First-principles data

Cu at the Σ13 (431)[-111] symmetric tilt grain boundary in bcc Mo, one solute atom per 1.01 nm² by r²SCAN (remark: not checked against measurements) => solute energy at the most stable free-surface site on either side of the fracture, relative to substitutional solution in bulk Mo (negative = segregates) -1.31 eV